Calculated properties

The Cr_{i}-Au_{Si} complex in Si (charge -1, spin 2, about Cs symmetry, nucleus: Si with 4 Si at 2.32 to 2.44 Å and 1 Cr at 2.49 Å, 2.49 Å from the atom with the most spin, mean of 2 alike) was studied in PBEsol on HSE06 geometries (remark: not a gapped ground state in this method; sensitive to the k-mesh; the isotropic part lacks core polarization), where its Fermi-contact hyperfine coupling a for silicon-29 equals 5.39 MHz and its ²⁹Si anisotropic hyperfine parameter b (with A∥ = a + 2b) equals 1.52 MHz. The point defect Os_{Si} in 4H-SiC (P63mc, #186) (4H polytype, charge -1, spin 1/2, on the hexagonal site of Si, about Cs symmetry, nucleus: Si with 4 C at 1.88 to 1.90 Å, 3.09 Å from the atom with the most spin, mean of 2 alike) was studied in HSE06 (remark: the isotropic part lacks core polarization), where its Fermi-contact hyperfine coupling a for silicon-29 equals -14.0 MHz and its ²⁹Si anisotropic hyperfine parameter b (with A∥ = a + 2b) equals -0.91 MHz.